Simulation summary

Li2Br3O2(ClO2) in P-1
functional: r2SCAN+rVV10
net magnetic moment μ: 0.00 μ_B/atom